With r2SCAN+rVV10 with HSE06 band edges, we obtain for a cubic Co$_2$MnGe(111) contact on hexagonal CaIn$_2$P$_2$(0001) (remark: this method failed a lab check: a barrier's change between two metals on one substrate) a barrier height Φ$_{Bn}$ of 1.17 eV and a barrier height Φ$_{Bp}$ of -0.0273 eV.
With r²SCAN, we obtain for V in contact with InGaAs$_2$(110) an interfacial energy per unit area (γ$_{int}$) of 0.0814 J/m^2.
Calculations on the interface of SrZr$_{0.5}$Sn$_{0.5}$O$_3$ with LaAl$_{0.5}$Sc$_{0.5}$O$_3$ grown on BaTiO$_3$(001) with a dielectric-dependent hybrid + spin-orbit coupling yield a valence-band offset (first layer minus the second layer) of -0.656 eV, a theoretical energy gap of the first layer of 6.77 eV and a theoretical energy gap of the second layer of 6.23 eV.
With r2SCAN+rVV10 with HSE06 band edges, we obtain for a tetragonal AlInAs$_2$(112) [zincblende (110)]/cubic BaTe(100) junction a valence-band offset (film minus the substrate) of 0.155 eV and a conduction-band offset (film minus the substrate) of -0.490 eV.
Calculations on the hexagonal V$_2$GaC(0001)/trigonal Co$_2$AlSi$_2$(0001) interface with r2SCAN+rVV10 yield an interfacial work of separation of 4.40 J/m^2, a minimum interfacial distance of 2.32 Å and a contact potential of -0.259 eV.
With r2SCAN+rVV10, we obtain for the trigonal Ge$_2$As$_2$Te$_5$(0001)/hexagonal BaAgSb(0001) interface an interfacial work of separation of 0.565 J/m^2, a minimum interfacial distance of 3.32 Å and an interfacial dipole of 2.98 eV.
Calculations on the interface of ZnS$_{0.25}$Se$_{0.375}$Te$_{0.375}$ with Zn$_{0.3125}$Cd$_{0.1875}$Mg$_{0.5}$Se grown on CdS(001) with HSE06 + spin-orbit coupling yield a conduction-band offset (second layer minus the first layer) of -0.0884 eV, a valence-band offset (first layer minus the second layer) of 0.909 eV, a theoretical energy gap of the first layer of 1.81 eV and a theoretical energy gap of the second layer of 2.63 eV.
Calculations on Pnma GdGaO3(100) on Cmcm NaAlF4(010) with r2SCAN+rVV10 yield an interfacial work of separation of 0.820 J/m^2, a minimum interfacial distance of 2.22 Å and an interfacial dipole of 0.799 eV.